DFT-PBEsol gives Ruddlesden-Popper Ba4Ti3O10 ((001) film at 0% biaxial strain, space group Fmm2, the ideal Ruddlesden-Popper cell's axes a ≤ b, single domain at 0 K and fixed strain) (remark: the same calculation in r2SCAN+rVV10 missed its lab check; the cell is polar, so this may be a frozen ferroelectric's response) a lowest principal static permittivity of 39.1, a middle principal static permittivity of 46.1 and a highest principal static permittivity of 73.8.